Computed values

near-interface N_O in an a-SiO2/a-InGaZnO4 stack, within non-crystalline InGaZnO4, 1.1 Å from interface no. 2 by HSE06 hybrid DFT (remark: one site in one model; a metastable level; this method missed its lab check) => transition level above valence band of amorphous InGaZnO4 (0/-1) 1.31 eV